Simulation summary

With HSE06, we obtain for V_O+SH near the interface of amorphous SiO2 on amorphous InGaZnO4 (within non-crystalline InGaZnO4, 0.8 Å from interface no. 1) (remark: one site in one model; the passivant doesn't stay bonded at the defect; includes a wider rearrangement of the stack; not checked against measurements) a binding energy (positive if bound) relative to a free SH radical, charge +1 before and after of 4.43 eV.

Calculations on an As dangling bond (backed by one As, one Ga and one In) with added SH near the interface of Al2O3 on As-terminated In0.5Ga0.5As(001) (1.3 Å into the In0.5Ga0.5As from interface 2, the lower As-terminated (001) face of In0.5Ga0.5As against Al2O3) with HSE06 (remark: one site in one model; the site was built around H, so may be tight; a lower structure may be missing; the passivant doesn't stay bonded at the defect; the defect moves or rebonds away from this site; its depth differs with its charge; not checked against measurements) yield a binding energy (positive if bound) relative to a free SH radical, charge -1 before and after of 1.23 eV.

With r²SCAN, we obtain for a Ge dangling bond (backed by two Ge and one Si) with added SH near the interface of SiO2 on relaxed Si0.25Ge0.75(001) (located in Si0.25Ge0.75, interface 2 at a distance of 0.5 Å) (remark: one site in one model; the site was built around H, so may be tight; a lower structure may be missing; its depth differs with its charge; not checked against measurements) a binding energy (positive if bound) relative to a free SH radical, charge 0 before and after of 2.52 eV, an E_bind (> 0 for bound) with respect to free SH•, E_F at VBM(Si0.25Ge0.75) of 2.31 eV, a ΔE_b (positive if bound) vs. free •SH, E_F = (E_VBM + E_CBM)/2 of Si0.25Ge0.75 of 2.08 eV and an E_b (positive = bound) vs. free SH radical, E_F = E_CBM of Si0.25Ge0.75 of 1.84 eV.

With r²SCAN, we obtain for a Ga dangling bond with three N back-bonds and added SH near the Si3N4 interface on the polar faces of GaN (0.6 Å inside GaN from interface 1, Si3N4/GaN on the (0001) Ga face) (remark: one site in one model; the defect moves or rebonds away from this site; the site was built around H, so may be tight; a lower structure may be missing; the passivant also bonds to other atoms; a nearby site is lower; a lower state of another sort isn't counted; its depth differs with its charge; not checked against measurements) an E_b (positive = bound) vs. free SH radical, E_F = E_CBM of GaN of 1.80 eV.

Calculations on a Ga dangling bond (backed by three N) with added SH near the interface of Al2SiO5 on GaN(0001) (0.8 Å inside GaN from interface 1, Al2SiO5/GaN on the (0001) Ga face) with HSE06 (remark: one site in one model; the site was built around H, so may be tight; a lower structure may be missing; the passivant also bonds to other atoms; a nearby site is lower; a lower state of another sort isn't counted; its depth differs with its charge; not checked against measurements) yield a binding energy (positive if bound) relative to a free SH radical, charge 0 before and after of 0.96 eV and an E_b (positive = bound) vs. free SH radical, E_F = E_CBM of GaN of 0.96 eV.

With r²SCAN, we obtain for Ge_3≡Ge• plus SH near the Ge(001) interface with Al2O3 (in the germanium layer, 0.5 Å away from interface 2 with Al2O3, bottom (001) face) (remark: one site in one model; the site was built around H, so may be tight; a lower structure may be missing; not checked against measurements) a binding energy (positive if bound) relative to a free SH radical, charge 0 before and after of 1.94 eV, a ΔE_b (positive if bound) relative to a free SH radical for E_F = E_VBM(Ge) of 1.81 eV, an E_b relative to an isolated SH radical (positive if bound), E_F at midgap of Ge of 1.68 eV and a SH binding energy vs. the free radical, positive when bound, E_F at the Ge CBM of 1.55 eV.